{"compound": "RbSrBiO3", "space_group": "P-3", "method": "r2SCAN", "cell volume per atom [Å³/atom]": 20.7}
{"compound": "Sr3Tl2H2", "space_group": "I4/mmm", "method": "r2SCAN+rVV10", "cell volume per atom [Å³/atom]": 25.8}
{"compound": "NbOF3", "space_group": "Cmcm", "method": "r2SCAN+rVV10", "cell volume per atom [Å³/atom]": 12.8}
{"compound": "VSiB", "space_group": "Cmcm", "method": "r2SCAN", "cell volume per atom [Å³/atom]": 9.9}
{"compound": "ScTi3Be2Si4", "space_group": "Cm", "method": "PBEsol", "cell volume per atom [Å³/atom]": 13.7}
{"compound": "B2SO6", "space_group": "C2", "method": "r2SCAN+rVV10", "cell volume per atom [Å³/atom]": 10.7}
{"compound": "CrCsI3", "space_group": "C2/c", "method": "r2SCAN+rVV10", "cell volume per atom [Å³/atom]": 38.8}
{"compound": "BiLaTe2", "space_group": "R-3m", "method": "r2SCAN+rVV10", "cell volume per atom [Å³/atom]": 37.6}